Calculated properties

crystal	symmetry	system	theory	mean distance to the nearest neighbour [Å]	distance between the film's outermost nuclei [Å]	shortest distance between two atoms [Å]
LaVO4	No. 88	(001) surface plane, 11.9 Å film	DFT-HSE06	1.826	10.69	1.671